r2SCAN+U predicts that Mo2NbO6 (Pc) has a G of 87 GPa and a Young's modulus (Y) of 231 GPa.